ScInSb2Te6, sheet; PBEsol (remark: doubtful: the gap is so narrow that the bands may be crossed or inverted); calculated E_g 0.1 eV
ScAuSi (space group P-6m2), -1% biaxial strain in the (0001) plane; r2SCAN; calculated E_g 0.0 eV